Crystal & Space group & Method & Result \\
\hline
MoF$_{5}$ & #57 & r2SCAN+U+rVV10 & one-dimensional rms displacement of Mo atoms at 298 K 0.139 Å; one-dimensional rms displacement of F atoms at 298 K 0.190 Å \\
TiCuSi & Pnma & r2SCAN meta-GGA & one-dimensional rms displacement of Ti atoms at 298 K 0.067 Å; one-dimensional rms displacement of Cu atoms at 298 K 0.075 Å; one-dimensional rms displacement of Si atoms at 298 K 0.069 Å \\
BaLa2PdO5 & P4/mbm & r2SCAN meta-GGA & one-dimensional rms displacement of Ba atoms at 298 K 0.102 Å; one-dimensional rms displacement of La atoms at 298 K 0.070 Å; one-dimensional rms displacement of Pd atoms at 298 K 0.065 Å; one-dimensional rms displacement of O atoms at 298 K 0.100 Å \\
Ag2In2TeS3 & C2 & r2SCAN+rVV10 & one-dimensional rms displacement of Ag atoms at 298 K 0.196 Å; one-dimensional rms displacement of In atoms at 298 K 0.131 Å; one-dimensional rms displacement of Te atoms at 298 K 0.139 Å; one-dimensional rms displacement of S atoms at 298 K 0.136 Å \\
Li$_{2}$Si$_{2}$O$_{5}$ & #60 & r2SCAN meta-GGA & one-dimensional rms displacement of Li atoms at 298 K 0.107 Å; one-dimensional rms displacement of Si atoms at 298 K 0.069 Å; one-dimensional rms displacement of O atoms at 298 K 0.093 Å \\
L21 Fe$_{2}$TiGe & - & r2SCAN meta-GGA & one-dimensional rms displacement of Fe atoms at 298 K 0.054 Å; one-dimensional rms displacement of Ti atoms at 298 K 0.054 Å; one-dimensional rms displacement of Ge atoms at 298 K 0.056 Å \\
RbFe(SO4)2 & P-3 & r2SCAN+U & one-dimensional rms displacement of Rb atoms at 298 K 0.145 Å; one-dimensional rms displacement of Fe atoms at 298 K 0.089 Å; one-dimensional rms displacement of S atoms at 298 K 0.087 Å; one-dimensional rms displacement of O atoms at 298 K 0.117 Å \\
Na4Cd2Si3O10 & C2/c & r2SCAN meta-GGA & one-dimensional rms displacement of Na atoms at 298 K 0.124 Å; one-dimensional rms displacement of Cd atoms at 298 K 0.092 Å; one-dimensional rms displacement of Si atoms at 298 K 0.077 Å; one-dimensional rms displacement of O atoms at 298 K 0.106 Å \\
Sr$_{2}$Ge & #225 & r2SCAN meta-GGA & one-dimensional rms displacement of Sr atoms at 298 K 0.121 Å; one-dimensional rms displacement of Ge atoms at 298 K 0.107 Å \\
Ca2BN2Cl & Pnma & r2SCAN meta-GGA & one-dimensional rms displacement of Ca atoms at 298 K 0.095 Å; one-dimensional rms displacement of B atoms at 298 K 0.091 Å; one-dimensional rms displacement of N atoms at 298 K 0.099 Å; one-dimensional rms displacement of Cl atoms at 298 K 0.107 Å \\
double perovskite NiMnSc$_{2}$O$_{6}$ & - & r2SCAN+U & one-dimensional rms displacement of Ni atoms at 298 K 0.061 Å; one-dimensional rms displacement of Mn atoms at 298 K 0.054 Å; one-dimensional rms displacement of Sc atoms at 298 K 0.070 Å; one-dimensional rms displacement of O atoms at 298 K 0.075 Å \\
NaLa2(CO3)3F & P-6m2 & r2SCAN meta-GGA & one-dimensional rms displacement of Na atoms at 298 K 0.121 Å; one-dimensional rms displacement of La atoms at 298 K 0.075 Å; one-dimensional rms displacement of C atoms at 298 K 0.084 Å; one-dimensional rms displacement of O atoms at 298 K 0.107 Å; one-dimensional rms displacement of F atoms at 298 K 0.142 Å \\
Cs$_{2}$AuH$_{5}$ & #107 & r2SCAN meta-GGA & one-dimensional rms displacement of Cs atoms at 298 K 0.188 Å; one-dimensional rms displacement of Au atoms at 298 K 0.168 Å; one-dimensional rms displacement of H atoms at 298 K 0.235 Å \\
ordered MgSe$_{0.5}$S$_{0.5}$ & #166 & r2SCAN meta-GGA & one-dimensional rms displacement of Mg atoms at 298 K 0.100 Å; one-dimensional rms displacement of Se atoms at 298 K 0.083 Å; one-dimensional rms displacement of S atoms at 298 K 0.085 Å \\
BaYAgO$_{3}$ & #11 & r2SCAN meta-GGA & one-dimensional rms displacement of Ag atoms at 298 K 0.121 Å; one-dimensional rms displacement of Ba atoms at 298 K 0.118 Å; one-dimensional rms displacement of Y atoms at 298 K 0.085 Å; one-dimensional rms displacement of O atoms at 298 K 0.101 Å \\
Ga$_{2}$TaSbO$_{8}$ & #65 & r2SCAN meta-GGA & one-dimensional rms displacement of Ga atoms at 298 K 0.062 Å; one-dimensional rms displacement of Ta atoms at 298 K 0.066 Å; one-dimensional rms displacement of Sb atoms at 298 K 0.056 Å; one-dimensional rms displacement of O atoms at 298 K 0.071 Å \\